Simulation summary

Calculations on CsKGeS2 (C2/m) with r2SCAN+rVV10 yield a density of 3.06 g/cm³, an energy above competing phases of 141 meV/atom and a cohesive energy of 3.41 eV/atom.
With r2SCAN, we obtain for Ag2MgSiTe4 (I-42m) a density of 5.17 g/cm³, an energy above competing phases of 17 meV/atom and a cohesive energy of 2.98 eV/atom.
With r2SCAN+rVV10, we obtain for AlCl3 (C2/m) a density of 2.51 g/cm³, an energy above competing phases of -531 meV/atom and a cohesive energy of 3.78 eV/atom. In the lab, it shows a density of 2.44 g/cm³ (D015) and a cohesive energy of 1395.6 kJ/mol (298 K, standard enthalpy of atomisation).
Calculations on rock salt zirconium monocarbide (Fm3̄m, no. 225) with r2SCAN yield a density of 6.55 g/cm³, a cohesive energy of 7.65 eV/atom and a states at Fermi level of 0.128 per eV per atom. As measured, ZrC (Fm-3m) has a density of 6730 kg/m³ and a cohesive energy of 7.79 eV per atom (NaCl type).